Calculated properties

| crystal | space group | system | theory | remark | result |
|---|---|---|---|---|---|
| titanium manganese antimonide TiMnSb | Pnma | (010)-oriented surface, 7.6 Å film | r2SCAN+rVV10 | doubtful | density of states within about 0.2 eV of the Fermi level 0.425 states/eV per atom; spin polarisation near the Fermi level -97.22 %; largest spin moment on one atom 3.947 μB |
| Sc<sub>6</sub>As<sub>2</sub>P<sub>3</sub>S | P-1 | Y<sub>Sc</sub> defect (next to 1 As, 3 P and 2 S), 1 in 18 | r2SCAN | - | substitution energy -0.25 eV |
| monoclinic MnC₆N₆H₈O₂ | C2/m, #12 | V_O (q = 0) defect, cell size N_atoms = 46 | r2SCAN+rVV10 | - | largest shift of a host atom 0.816 Å |
| Ti2Ni2AlBi | I-42d | (110) surface, 6.2 Å film | HSE06 | - | work function 4.02 eV |
| intermetallic Mg<sub>2</sub>LaY<sub>2</sub>(001) slab | Cmcm | 11.0 Å film | vdW-DF-C09 | - | density of states within about 0.2 eV of the Fermi level 1.300 states/eV per atom |
| potassium lanthanum oxide KLaO<sub>2</sub> | P6<sub>3</sub>/mmc | neutral V<sub>K</sub> defect, 32-atom cell | HSE06 | - | theoretical gap between filled and empty levels 0.000 eV; net spin moment of the cell 1 μB; largest spin moment on one atom 0.076 μB |
| intermetallic Pt<sub>2</sub>Ag(001) slab | P2<sub>1</sub>/m | 8.3 Å film | r2SCAN+SOC | - | density of states within about 0.2 eV of the Fermi level 0.991 states/eV per atom |
| palladium tin sulfide PdSnS<sub>4</sub> | P2/m | 2D sheet, 2 layers | MS-B86bl | - | theoretical band gap 1.16 eV |